DFT results

formula; system; theory; remark; result
breaking of the Ga-N bond in a cluster model of GaN, GaF2(H2O)-NHGa(OH)2(H2O), on reaction with H3PO4 in the aqueous phase; plus 3 explicit H2O, etchant conc. 1 M, route beginning with attachment of the incoming group to the metal; PBE0-D3(BJ)/SMD//B3LYP-D4; "this method missed its lab check; includes the metal's uptake of water; the metal may hold too few waters; forms with a further bridge, which can be much lower, were left out"; "G(reactant complex) − G(separated reactants) at 25 °C -26.3 kJ/mol; Gibbs free energy change at 25 °C from the separated reactants to transition state 1 (Ga-O bond-forming step) -14.6 kJ/mol; intermediate free energy referenced to the free reactants (bond not yet broken, entering group other than water bonded to the metal, 25 °C) -38.1 kJ/mol; Gibbs free energy of TS2 (Ga–N bond cleavage with 2 H transfers) relative to the separated reactants at 25 °C 24.1 kJ/mol; relative Gibbs energy of the post-reaction complex (25 °C, separated reactants as zero) -66.1 kJ/mol"
aqueous cleavage of the Ge-Ge bond of Ge(GeH3)(OH)2-GeH3 (a cluster model of germanium) by two HF; associative reaction path, 1 M etchant as a preformed complex, 3 added explicit waters; r2SCAN-D4/SMD//B3LYP-D4; this method missed its lab check; "G(reactant complex) − G(separated reactants) at 25 °C 9.5 kJ/mol; relative Gibbs energy of the post-reaction complex (25 °C, separated reactants as zero) -1.0 kJ/mol"
aqueous cleavage of the Si-H bond of Si(OSiH3)2(SiH3)-H (a cluster model of silicon's native oxide) by HF with H3O⁺; associative reaction path, 1 M etchant as a preformed complex, 3 added explicit waters; PBE0-D3(BJ)/SMD//B3LYP-D4; this method missed its lab check; "G(reactant complex) − G(separated reactants) at 25 °C 35.5 kJ/mol; free energy of activation from the separated reactants to the first transition state at 25 °C (Si–F bond formation with 2 hydrogen transfers) 71.8 kJ/mol; G(adduct intermediate) − G(separated reactants) at 25 °C 66.1 kJ/mol; Gibbs energy change from the separated reactants to transition state 2 (Si–H bond scission accompanied by hydrogen transfer) at 25 °C 81.5 kJ/mol; relative Gibbs energy of the post-reaction complex (25 °C, separated reactants as zero) -69.6 kJ/mol"
aqueous cleavage of the Si-O bond of Si(OH)3-OGe(OH)3 (a cluster model of SiGe's oxide) by OH⁻ with N(CH3)4⁺; associative reaction path, 1 M etchant as a preformed complex, 3 added explicit waters; ωB97M-V/C-PCM//B3LYP-D4; this method missed its lab check; "G(reactant complex) − G(separated reactants) at 25 °C -39.0 kJ/mol; Gibbs free energy of the first transition state (Si-O bond formation and H transfer) relative to the separated reactants at 25 °C 5.2 kJ/mol; G(adduct intermediate) − G(separated reactants) at 25 °C -23.5 kJ/mol; Gibbs free energy of TS2 (Si–O bond cleavage) relative to the separated reactants at 25 °C 4.6 kJ/mol; relative Gibbs energy of the post-reaction complex (25 °C, separated reactants as zero) -20.2 kJ/mol"